MoSeTe (C2/m, monoclinic)
functional: r²SCAN+rVV10
θD from the mean sound velocity: 196.6 K

VNiSi (Pnma, orthorhombic)
functional: PBEsol
θD from the mean sound velocity: 569.8 K